Simulation summary

CdPb4STe4 [R-3m], (0001) biaxial strain, ε = -1.6% by PET-OMAD-S (machine-learned potential) => lowest optical phonon at the zone centre (negative if imaginary) 31.35 cm⁻¹
MgCaPH [R-3m], (11-20) biaxial strain, ε = -1% by r²SCAN => lowest optical phonon at the zone centre (negative if imaginary) 126.9 cm⁻¹
AlInCl6 [C2], (001) biaxial strain, ε = -0.5% by rVV10 => lowest optical phonon at the zone centre (negative if imaginary) 76.54 cm⁻¹
AlCuAgIr [F-43m], same cell size and shape as IrPdCuAl by SOGGA11 => lowest optical phonon at the zone centre (negative if imaginary) 137.9 cm⁻¹
ScAgHfS4 [Imma] by PET-OMAD-S (machine-learned potential) => lowest optical phonon at the zone centre (negative if imaginary) 53.46 cm⁻¹, mean lattice thermal conductivity at 300 K 2.341 W/(m K), mean lattice thermal conductivity at 300 K with a single isotope of each element 2.348 W/(m K)
Al2GaInSb2As2 [Cm], +3.6% strain along [010], no Poisson relaxation by HSE => lowest optical phonon at the zone centre (negative if imaginary) 47.28 cm⁻¹
Hg5S4Te [I-4] by r²SCAN => lowest optical phonon at the zone centre (negative if imaginary) 21.08 cm⁻¹
AlIn3PAs3 [R3m], +3% strain along [1-100], no Poisson relaxation by r²SCAN => lowest optical phonon at the zone centre (negative if imaginary) 39.35 cm⁻¹
CaIr2SiSn [I4mm] by r²SCAN => lowest optical phonon at the zone centre (negative if imaginary) 116.9 cm⁻¹
Cd3BeTe4 [I-42m] by r²SCAN => lowest optical phonon at the zone centre (negative if imaginary) 41.96 cm⁻¹, mean electronic relative permittivity 7.460, long-wavelength refractive index (mean over directions) 2.731
B1 TiC, [001] axis strained uniaxially by -0.75% by PET-MAD-S 1.6 (machine-learned potential) => lowest optical phonon at the zone centre (negative if imaginary) 464.5 cm⁻¹
Ge2BiGaTe5 [Cm] by PET-OMat-S (machine-learned potential) => lowest optical phonon at the zone centre (negative if imaginary) -89.05 cm⁻¹